Task: estimate the r²SCAN result for a hafnium substitutional on silicon complexed with a carbon substitutional on silicon (Hf_Si–C_Si) in β-Si3N4 (net spin 1 μB at charge -1 and 0 μB at charge -2) (remark: it has rearranged away from the named sites; one vibration describes it poorly; from an extrapolated curve; such barriers missed their lab check, and real ones can be far lower).
Answer: Marcus electron-capture barrier, q = -1 0.03 eV, classical hole-capture energy barrier from the crossing of the configuration-coordinate curves, initial charge -2 0.13 eV and nonradiative hole capture barrier in the Marcus approximation, charge state -2 before capture 0.13 eV

Q: What does DD-r²SCAN give for interstitial copper complexed with a lanthanum substitutional on hafnium (Cu_i–La_Hf) in monoclinic HfO2 in P21/c (net spin 1 μB at charge +1 and 0 μB at charge 0) (remark: one vibration describes it poorly; the host also self-traps holes; such barriers missed their lab check, and real ones can be far lower)?
A: The nonradiative hole capture barrier in the Marcus approximation, charge state 0 before capture is 0.37 eV.

Q: What does HISS give for a vacant yttrium site (Va_Y) in cubic Y2O3 in Ia-3 (on the Y site with 6 O neighbours at a mean 2.28 Å, net spin 0 μB at charge -1 and 1 μB at charge -2, in a metastable form at charge -2) (remark: one charge is never the lowest (negative U); a lower electronic state was found; one vibration describes it poorly; the host also self-traps holes; from an extrapolated curve; such barriers missed their lab check, and real ones can be far lower)?
A: The nonradiative hole capture barrier in the Marcus approximation, charge state -2 before capture is 0.20 eV.

Task: estimate the r²SCAN result for a vacant silicon site (Va_Si) in low quartz (SiO2) (net spin 0 μB at charge 0 and 1 μB at charge -1, in a metastable form at charge 0) (remark: may be a broken-symmetry spin state; one charge is never the lowest (negative U); the carrier's state changes on the way, so the curve is extrapolated; the carrier changes its orbital on the way; such barriers missed their lab check, and real ones can be far lower).
Answer: Marcus electron-capture barrier, q = 0 1.67 eV

Task: estimate the HSE06 result for a tantalum substitutional on aluminum (Ta_Al) in corundum (Al2O3) (net spin 0 μB at charge +2 and 1 μB at charge +1) (remark: such barriers missed their lab check, and real ones can be far lower).
Answer: Marcus electron-capture barrier, q = +2 1.25 eV, classical hole-capture energy barrier from the crossing of the configuration-coordinate curves, initial charge +1 2.39 eV and nonradiative hole capture barrier in the Marcus approximation, charge state +1 before capture 2.10 eV

Q: What does HISS give for a vacant oxygen site complexed with a hafnium substitutional on gallium (Va_O–Hf_Ga) in beta-Ga2O3 (on the Ga site with 6 O neighbours at a mean 2.00 Å and the O site with 4 Ga neighbours at a mean 2.01 Å, net spin 1 μB at charge +2 and 0 μB at charge +1, in a metastable form at charge +2 and +1) (remark: one charge is never the lowest (negative U); the pair isn't bound at some charges; such barriers missed their lab check, and real ones can be far lower)?
A: The Marcus electron-capture barrier, q = +2 is 0.20 eV.

Q: What does DD-r²SCAN give for a tungsten substitutional on aluminum (W_Al) in AlN (net spin 1 μB at charge +2 and 2 μB at charge +1) (remark: such barriers missed their lab check, and real ones can be far lower)?
A: The nonradiative hole capture barrier in the Marcus approximation, charge state +1 before capture is 0.98 eV.

Task: estimate the HSE06 result for a carbon substitutional on oxygen (C_O) in MgO (net spin 1 μB at charge +3 and 2 μB at charge +2, in a metastable form at charge +2) (remark: it has rearranged away from the named sites; one charge is never the lowest (negative U); a lower electronic state was found; such barriers missed their lab check, and real ones can be far lower).
Answer: Marcus electron-capture barrier, q = +3 0.16 eV, classical hole-capture energy barrier from the crossing of the configuration-coordinate curves, initial charge +2 1.32 eV and nonradiative hole capture barrier in the Marcus approximation, charge state +2 before capture 0.99 eV

Q: What does HISS give for a vacancy of Si in ZrSiO4 in I41/amd (net spin 2 μB at charge 0 and 1 μB at charge -1) (remark: the same atoms are lower as another defect; such barriers missed their lab check, and real ones can be far lower)?
A: The Marcus electron-capture barrier, q = 0 is 1.34 eV and the nonradiative hole capture barrier in the Marcus approximation, charge state -1 before capture is 0.21 eV.

Task: estimate the HISS result for a scandium substitutional on boron (Sc_B) in cubic BAs (net spin 1 μB at charge +1 and 0 μB at charge 0) (remark: it has rearranged away from the named sites; other motions may carry the capture; one vibration describes it poorly; from an extrapolated curve; such barriers missed their lab check, and real ones can be far lower).
Answer: Marcus electron-capture barrier, q = +1 0.80 eV

Task: estimate the DD-r²SCAN result for a vacant oxygen site complexed with a magnesium substitutional on hafnium (Va_O–Mg_Hf) in HfZrO4 in Pc (on the O site with 2 Hf + 1 Zr neighbours at a mean 2.11 Å, net spin 0 μB at charge +2 and 1 μB at charge +1) (remark: one charge is never the lowest (negative U); one vibration describes it poorly; the host also self-traps holes; from an extrapolated curve; such barriers missed their lab check, and real ones can be far lower).
Answer: nonradiative hole capture barrier in the Marcus approximation, charge state +1 before capture 0.36 eV

Task: estimate the HISS result for a vacant silicon site complexed with a boron substitutional on carbon (Va_Si–B_C) in 4H-SiC in P63mc (on the hexagonal site of Si and the quasi-cubic site of C, net spin 1 μB at charge 0 and 2 μB at charge -1, in a metastable form at charge 0) (remark: the same atoms are lower as another defect; may be a broken-symmetry spin state; such barriers missed their lab check, and real ones can be far lower).
Answer: nonradiative hole capture barrier in the Marcus approximation, charge state -1 before capture 1.24 eV

Task: estimate the HISS result for interstitial fluorine complexed with substitutional zinc (F_i–Zn_Si) in Si (net spin 1 μB at charge 0 and 0 μB at charge -1) (remark: such barriers missed their lab check, and real ones can be far lower).
Answer: Marcus electron-capture barrier, q = 0 0.36 eV and nonradiative hole capture barrier in the Marcus approximation, charge state -1 before capture 0.15 eV

Q: What does HISS give for Rh on Ga's site in zinc-blende GaAs in F-43m (net spin 1 μB at charge +1 and 2 μB at charge 0) (remark: the spin is unsure; such barriers missed their lab check, and real ones can be far lower)?
A: The Marcus electron-capture barrier, q = +1 is 2.17 eV and the nonradiative hole capture barrier in the Marcus approximation, charge state 0 before capture is 0.06 eV.

Task: estimate the HISS result for a tin substitutional on zinc (Sn_Zn) in ZnSe (net spin 1 μB at charge +1 and 0 μB at charge 0) (remark: such barriers missed their lab check, and real ones can be far lower).
Answer: Marcus electron-capture barrier, q = +1 0.23 eV, classical hole-capture energy barrier from the crossing of the configuration-coordinate curves, initial charge 0 1.29 eV and nonradiative hole capture barrier in the Marcus approximation, charge state 0 before capture 0.88 eV